θ-alumina, Ga_Al–V_Al pair, charge -2, spin 1/2, on the Al site with 4 O at a mean 1.77 Å and the Al site with 4 O at a mean 1.77 Å, about C1 symmetry, nucleus: Al with 6 O at 1.85 to 2.02 Å, 1.9 Å from the atom with the most spin | r2SCAN on HSE06 geometries | quadrupole coupling eQVzz/h of ²⁷Al 3.02 MHz | net spin on the atom (in its Voronoi cell) -0.006 electrons
Ga-doped polar orthorhombic ZrO2 (Pca2₁) with Ga on 12.5% of cation sites and charge-compensating vacancies on 3.12% of O sites, (111) film, ε_xx = ε_yy = 0%, single SQS cell (Zr28Ga4O62) | HSE06 on r2SCAN+rVV10 geometries (remark: not checked against measurements; the polar phase is strongly distorted) | theoretical band gap (counting any defect levels) 5.39 eV
orthorhombic antipolar ZrO2 (space group No. 61, Pbca) containing gallium on 6.25% of its cation sites and charge-balancing oxygen vacancies on 1.56% of its O sites, in-plane lattice fixed to the polar phase's (111) plane at 0% biaxial strain, most stable orientation of this phase, one Zr30Ga2O63 special quasirandom structure | r2SCAN+rVV10 | mean Bader charge of Ga 2.00 e | mean Bader charge of Zr 2.69 e | mean Bader charge of O -1.34 e
a parallel bilayer of WSi2N4 sliding from AbBcBbA BcCaCcB to AbBcBbA CaAbAaC stacking, at +4% biaxial strain, sites lettered from the bottom, anions in capitals | DFT-LDA (remark: not checked against measurements; the LDA lacks long-range dispersion) | interlayer binding energy 10.98 meV/Å²
polar orthorhombic HfO2 (space group Pca2_1) with 9.38% of the cations replaced by Ga and 9.38% by V, relaxed lattice parameters and positions (zero stress), one Hf26Ga3V3O64 SQS, no configurational averaging | GGA-PBEsol (remark: not checked against measurements; uncertain, as one strain is very soft) | Hill bulk modulus 159 GPa | Hill shear modulus 72 GPa
reactant complex of the gas-phase protolysis Mo((CH3)3CN)2(N(CH3)2)2 + CH3OH → Mo((CH3)3CN)2(N(CH3)2)(CH3O) + HN(CH3)2, spin multiplicity 1 | ωB97M-V//ωB97X-D3(BJ) (remark: not checked against measurements) | enthalpy at 298 K relative to the separated reactants -28.9 kJ/mol
a shorted capacitor of polar (Pca21) Hf0.5Zr0.5O2 (001) between Mo(110) electrodes, 8 cation planes thick, ordered alloy, bcc Mo strained to fit the film, abrupt single-domain model, polarization counted from cubic fluorite, with 1/2 O added and 1/2 H added for each outermost cation at its top interface, at the top electrode | LDA on r2SCAN+rVV10 geometries (remark: the same calculation in r2SCAN+rVV10 missed its lab check; includes any change in the interface's bonding) | change in the electron barrier on polarization switching (pointing away from the electrode minus toward it) 0.18 eV
amorphous indium gallium zinc oxide (In:Ga:Zn = 2:1:3 in atomic ratio) with interstitial oxygen, averaged over sites | DD-PBE0 + transition-state theory with r2SCAN prefactors (remark: a learned potential made the glass; not checked against measurements; it may sooner change its charge at most sites; a lower hop is often missed) | log10 of the lowest-barrier hop's rate per second (charge 0, the O-O bond passes to another pair of O, at 100 °C) -7.4 | log10 of the lowest-barrier hop's rate per second (charge 0, the O-O bond passes to another pair of O, at 250 °C) -1.5 | log10 of the lowest-barrier hop's rate per second (charge 0, the O-O bond passes to another pair of O, at 400 °C) 1.8
•N≡Ga3 dangling bond with an added Cl, near the interface of Si3N4 on polar-face Al0.25Ga0.75N, 1.0 Å inside Al0.25Ga0.75N from interface 2, Si3N4/Al0.25Ga0.75N on the (000-1) N face | HSE (remark: one site in one model; the passivant doesn't stay bonded at the defect; the defect moves or rebonds away from this site) | net spin moment (charge state -2) 0.00 μB | length of the Cl atom's shortest bond, to Si (charge state -2) 2.173 Å | intrinsic atomic orbital (IAO) charge of the Cl atom (charge state -2) -0.30 e
near-interface In vacancy at HfO2 on In-terminated InAs(001), 0.2 Å into the InAs from interface 2, the lower cation-terminated (001) face of InAs against HfO2, at a site bonded to 2 As + 3 O, Fermi level at the VBM of InAs, against tetragonal In | HISS (remark: one site in one model; includes a wider rearrangement of the stack; the carrier is trapped on other atoms nearby; the defect moves or rebonds away from this site; not converged with the cell's size; a hybrid's energy for a metal is a doubtful reference; not checked against measurements) | formation energy (charge 0) 3.27 eV
bare GaAs(110), C atom (bonded to H and 2 C, and to Ga of the surface) of intact adsorbed MgCp2, coverage 0.74 per nm² | r2SCAN on r2SCAN+rVV10 geometries (remark: partly dissociated, with a bond stretched by over 18%) | Bader charge of C (ground state) -0.23 e | Bader charge of C (with the core hole, counting its charge) -1.28 e | adsorbate's gain of Bader electrons with the core hole (which overstates the charge transfer) 0.31
Cu substituting for Si at the coincidence interface of tetragonal MoSi2(110) with N-terminated TiN(111), one solute atom per 0.71 nm², matched at 4:9 surface cells, rotated by 0.1°, TiN strained by 0.9% and 0.6% | RPBE (remark: the same calculation in r2SCAN missed its lab check; an idealized interface, with no sites tried inside the TiN; the fracture surfaces are metastable) | Rice-Wang change in the work of separation per solute atom (negative if embrittling) (solute on the TiN fracture surface) -0.31 eV
a-InGaZnO (In:Ga:Zn = 2:3:1), Ga atom (bonded to 5 O; 3.98 Å from the defect) at an O vacancy with one H 2.9 Å away (charge -1; as H on metal; the missing O was bonded to 1 In and 2 Ga; the metals nearest to the vacant site are Ga at 1.4 Å, Ga at 1.6 Å, In at 2.2 Å, Ga at 2.8 Å and Ga at 3.5 Å) | r²SCAN (remark: not checked against measurements; a learned potential made the glass; metals trap two of the electrons, and in HSE06 such forms are almost never as stable as charge +1; without the cell's charged background, about 0.2 eV higher per unit of positive charge; with the core hole its sign may differ) | initial-state Ga 1s binding-energy shift (relative to its element's mean in the defect-free film) 0.12 eV | initial-state Ga 1s binding-energy shift (relative to the same atom without the defect) -0.19 eV
the gas-phase oxidative addition CoCl2 + CH3OH → CoH(CH3O)Cl2 | PBE0-D3(BJ)//ωB97X-D3(BJ) (remark: the same calculation in ωB97M-V missed its lab check on transition metals' reaction enthalpies; a species has a lower, rearranged form; a species is a high-lying doublet, not what would really form) | reaction enthalpy at 298 K 214.0 kJ/mol
the gas-phase protolysis MoOCl3 + HCOOH → MoO(HCOO)Cl2 + HCl | transition-state theory with Eckart tunneling on r2SCAN-D4//ωB97X-D3(BJ) (remark: the same calculation in ωB97M-V missed its lab check on rates; overstated, as the saddle lies below the reactants) | log10 of the rate constant in cm³ molecule⁻¹ s⁻¹ (100 °C, high-pressure limit) -14.1 | log10 of the rate constant in cm³ molecule⁻¹ s⁻¹ (200 °C, high-pressure limit) -14.3 | log10 of the rate constant in cm³ molecule⁻¹ s⁻¹ (300 °C, high-pressure limit) -14.4 | log10 of the rate constant in cm³ molecule⁻¹ s⁻¹ (400 °C, high-pressure limit) -14.5
monoclinic zirconia (P2_1/c, no. 14), Cl_O–Y_Zr pair, charge state 0, at the O site coordinated by 3 Zr at 2.05–2.16 Å | r²SCAN | Bader charge of O (one atom 3.3 Å from the defect's centre) -1.36 e | Bader charge of O (one atom 3.4 Å from the defect's centre) -1.37 e | Bader charge of O (mean over 2 atoms 3.5 Å from the defect's centre) -1.35 e | Bader charge of O (one atom 3.6 Å from the defect's centre) -1.31 e | Bader charge of O (mean over 2 atoms 3.9 Å from the defect's centre) -1.33 e | Bader charge of O (one atom 4.7 Å from the defect's centre) -1.35 e
4H-silicon carbide, Y_Si defect, quasi-cubic Si site, spin moment 1 μB in charge state 0 and 0 μB in charge state -1 | HISS + one-dimensional multiphonon theory with HSE06 coupling (remark: from an extrapolated curve; other routes probably dominate; such values missed their lab check badly, and real capture can be far faster) | direct multiphonon capture cross-section at 300 K (hole capture at charge -1) 3.6e-15 cm²
O-vacancy defect near the interface of an amorphous La2O3 film on amorphous SiO2, a-SiO2 side, 5.8 Å from interface 2, site with 2 Si nearest neighbors | TASK (remark: one site in one model; includes a wider rearrangement of the stack; not converged with the cell's size; an unsure charge correction; the same calculation in HSE06 missed its lab check) | effective correlation energy U (charge +1) -3.61 eV
bare WC(0001), ending in W, ordered monolayer of the amine C12H27N (R-NH2 → RNH2*, R = dodecyl), 3.9 molecules per nm², 2 per cell | rev-vdW-DF2 (remark: this kind of calculation missed its lab check; such tilts were far too large) | mean tilt of the tails from the surface normal 47 degrees
5.9 HF nm⁻² on initially bare Si(111) with the (2×2) adatom–rest-atom reconstruction, removal of one surface atom as SiF2(g), A = 1.53 nm² per surface cell | rev-vdW-DF2//r2SCAN+rVV10 (remark: not checked against measurements; a rebuilt layer, which a real surface needn't reach; an upper bound) | removal energy (at the easiest site found, with any ligands taken from the surface) 1.97 eV
amorphous Ga-Zn oxide (Ga:Zn = 1:5), O atom (neighbours Zn at 1.88 Å (which has 4 O), Zn at 1.89 Å (3 O), Zn at 1.95 Å (4 O), Zn at 2.09 Å (5 O); 2.82 Å from the defect) at interstitial H (charge -1; as H on metal; nearest metals Zn at 1.6 Å, Zn at 1.8 Å, Zn at 3.0 Å, Zn at 3.0 Å and Zn at 3.2 Å) | r²SCAN (remark: not checked against measurements; a learned potential made the glass; usually not the lowest form at this charge; without the cell's charged background, about 0.2 eV higher per unit of positive charge; with the core hole its sign may differ) | initial-state O 1s binding-energy shift (relative to its element's mean in the defect-free film) -0.34 eV | initial-state O 1s binding-energy shift (relative to the same atom without the defect) -0.50 eV
fluorinated m-HfO2(-111), F areal density 18.3 × 10¹⁴ cm⁻², etch step *HfF4 + *O + HF(g) + HF(g) → *HfF4-F + *O-H + HF(g) (HF splitting its H-F bond over HfF4 and O, with a second HF as the proton's relay), starting geometry around one Hf atom: Hf-O bonds of 1.96, 1.98, 2.22 Å, Hf-F bonds of 2.01, 2.05, 2.14, 2.34 Å, in a cell of 1.31 nm² | r2SCAN+rVV10 (remark: not checked against measurements; an adsorbed atom ends beneath the surface; other bonds change too; the surface is metastable, as it has a lower form) | reaction energy (from the separated reactants to the separated products, at the best site found) -0.16 eV
polar orthorhombic (Pca21) Hf0.5Zr0.5O2 with Sr on 3.12% of the cation sites and compensating vacancies on 1.56% of the O sites, (001) film at -2% biaxial strain, one quasi-random Zr16Hf15SrO63 cell, uniform polarization reversal with oxygen crossing the cation planes, through Pbcm | r2SCAN+rVV10 | volume per cation site (at the transition state) 32.64 Å³ | theoretical band gap (at the transition state) 3.87 eV
bare AlN(10-10), surface N atom (bonded to 3 Al, and to C of the adsorbate; level with the adsorbate-free surface's top heavy atom) beside reacted W(CO)6 (split into C6O5W (on Al and N) and O (on Al)), coverage 1.08 per nm² | r2SCAN on r2SCAN+rVV10 geometries (remark: other products may be lower) | Bader charge of N (ground state) -1.97 e | Bader charge of N (with the core hole, counting its charge) -1.58 e
F⁻-mediated splitting of Ga(OH)F(H2O)-NHGa(OH)2(H2O) (GaN model cluster) at its Ga–N bond under aqueous conditions, plus 3 explicit H2O, etchant conc. 1 M, route beginning with attachment of the incoming group to the metal | ωB97M-V/C-PCM//B3LYP-D4 (remark: this method missed its lab check; the change with temperature is unreliable; the metal has fewer neighbors than in many solids, so may react far more easily than its film; the metal may hold too few waters; ωB97M-V's barriers on metals are below measured ones; forms with a further bridge, which can be much lower, were left out) | log10 of the Eyring rate per bond in s⁻¹ (80 °C, 1 mol/L of etchant) 7.0
molybdenum monocarbide (P-6m2, no. 187), fluorine hopping between interstitial positions, kick-out path with F replacing lattice C, fastest axis [001], F2 pressure of 1 bar, dilute limit, compound formation neglected | r2SCAN+rVV10 + harmonic transition-state theory on rescaled r2SCAN geometries and vibrations (remark: not checked against measurements) | log10 of the permeability in atoms/(m s) (100 °C) -44.8 | log10 of the permeability in atoms/(m s) (400 °C) -16.7 | log10 of the permeability in atoms/(m s) (800 °C) -3.6
α-quartz SiO2 (P3221), Hf on Si's site next to Sn on Si's site, charge -1, spin 1/2, about C1 symmetry, nucleus: O with 1 Si at 1.59 Å and 1 Sn at 1.99 Å, 1.99 Å from the atom with the most spin | PBEsol on HSE06 geometries (remark: a lower, rearranged state exists) | isotropic ¹⁷O hyperfine coupling a -51.3 MHz | axial ¹⁷O hyperfine coupling b (A∥ = a + 2b) -9.77 MHz | quadrupole coupling eQVzz/h of ¹⁷O -4.03 MHz | net spin on the atom (in its Voronoi cell) 0.066 electrons
bare Ta(110), Cl atom (in Cl2Ti; bonded to Ti, and to 2 Ta of the surface; one of 2 alike) of the adsorbed product of the step TiCl3* → TiCl2* + Cl* (earlier: TiCl4 dissociates at its bond to Cl), coverage 0.81 per nm² | r2SCAN ΔSCF on r2SCAN+rVV10 geometries (remark: not checked against measurements; may be in another magnetic state; the product may have lower forms) | core-level Cl 2p3/2 binding-energy shift (relative to Cl bonded to Ti in gaseous TiCl4, after adding the adsorbate-free surface's work function) -1.44 eV | initial-state part of the Cl 2p3/2 shift (relative to Cl bonded to Ti in gaseous TiCl4, after adding the adsorbate-free surface's work function) 1.03 eV | final-state (screening) part of the Cl 2p3/2 shift (relative to Cl bonded to Ti in gaseous TiCl4, after adding the adsorbate-free surface's work function) -2.47 eV
a shorted capacitor of tetragonal (P4mm) PbZr0.5Ti0.5O3 (001) between Ni(001) electrodes, 16 cation planes thick, ending in (Zr,Ti)O2 below and PbO above, ordered alloy, fcc Ni strained to fit the film, single domain, polarized away from the top interface, at the interface that the polarization points toward | r2SCAN+rVV10 (remark: not checked against measurements; an interface reacted) | areal density of contacts from the film's Ti to the electrode's Ni 12.6 per nm² | shortest length of contacts from the film's Ti to the electrode's Ni 2.59 Å | mean length of contacts from the film's Ti to the electrode's Ni 2.59 Å
ruthenium aluminide (Pm-3m, no. 221), freestanding (110) thin film (t = 4.01 nm), 19-layer slab | PBEsol on rescaled r2SCAN geometries (remark: not checked against measurements) | excess energy over the bulk crystal (0 K) 0.105 eV/atom | excess energy per nominal surface area (0 K) 2.54 J/m²
Hf0.5Zr0.5O2 (polar orthorhombic, Pca2_1) co-doped with La on 12.5% and Ti on 6.25% of cation sites, with charge-compensating vacancies on 3.12% of the O sublattice, zero stress, single Hf13Zr13La4Ti2O62 SQS, single domain, axis 1 ∥ long axis, axis 3 ∥ P (fluorite reference) | GGA-PBEsol (remark: not checked against measurements; functionals disagree widely) | piezoelectric constant e33 -0.02 C/m²
gallium vacancy near the interface of SiO2 with the two polar faces of Al0.25Ga0.75N, Al0.25Ga0.75N side of interface 1 (metal face (0001), against SiO2), 5.8 Å deep, coordinated by 4 N | HSE (remark: one site in one model; the defect moves or rebonds away from this site; includes a wider rearrangement of the stack; not converged with the cell's size; an unsure charge correction; this method missed its lab check) | effective correlation energy U (charge +3) 0.97 eV